[hybrid DFT (HSE06)] monoclinic ZrO₂ (P2₁/c), N_O–Cl_O pair, charge +3, spin 1/2, on the O site with 3 Zr at a mean 2.09 Å and the O site with 3 Zr at a mean 2.09 Å, about C1 symmetry, nucleus: Cl with 4 Zr at 2.45 to 2.97 Å and 3 O at 2.62 to 2.80 Å, part of the defect, 2.99 Å from the atom with the most spin: ³⁵Cl quadrupole coupling constant = 14.6 MHz, η_EFG = 0.73, spin density integrated over the atom's Voronoi cell = 0.006 electrons, N_s↑ − N_s↓ in the atom's PAW sphere = 0.001 electrons, l = 1 component of the spin population in the atom's PAW sphere = 0.004 electrons